First-principles data

Ge4Se3S [Pmn21], (110) surface, top layer Se, then Ge by DFT (r2SCAN) => surface energy 0.1 J/m2
wurtzite ZnO, (21-30) surface, top layer ZnO, then ZnO by DFT (r2SCAN) => surface energy 1.2 J/m2
hexagonal BaVSe3, (10-10) surface, top layer BaSe, then 2 Se by DFT (r2SCAN) => surface energy 0.3 J/m2
ScAg4 [I4/m], (110) surface, top layer Ag, then Ag and Sc by DFT (r2SCAN) => surface energy 1.3 J/m2
Ba2PdGa10 [I4/mmm], (100) surface, top layer Ba2PdGa10, then Ba2PdGa10 by DFT (r2SCAN) => surface energy 0.8 J/m2
HoCd2 [P6/mmm], (10-11) surface, top layer Cd, then Ho by DFT (r2SCAN) => surface energy 1.0 J/m2
Ho5Sb3 [P63/mcm], (10-11) surface, top layer a half layer of Ho, then Sb by r²SCAN+rVV10 => surface energy 1.3 J/m2
YbNi4Au [F-43m], (100) surface, top layer a half layer of Au, then 2 Ni by DFT (r2SCAN) => surface energy 1.9 J/m2